Compound & Case & Method & Remark & Result \\
\hline
α-cristobalite SiO2(101) with 4.9 single silanols per nm² & band of the antisymmetric deformation of CH3 bonded to Si (2 modes per cell) at the reacting site after the step O-H* + SiMe2(NMe2)2 → O-SiMe(NMe2)2* + CH4, 1.6 nm² cell & r2SCAN+rVV10 & such values missed their lab check in r2SCAN+rVV10; the product may have lower forms & intensity-weighted harmonic frequency ΣI_iω_i/ΣI_i 1445 cm⁻¹; harmonic frequency of the deuterated isotopologue (D replacing H) 1041 cm⁻¹ \\
otherwise H-covered Si(001)-2×1 & band of the antisymmetric Si-H stretch of SiH3 bonded to Ge (2 modes per cell) at the reacting site after the step Si2H6(g) → SiH3* + SiH3* (at neighbouring atoms of two dimers in one row (bare Si and bare Ge)), 2.4 nm² cell & PBEsol & the product may have lower forms & intensity-weighted harmonic frequency ΣI_iω_i/ΣI_i 2151 cm⁻¹ \\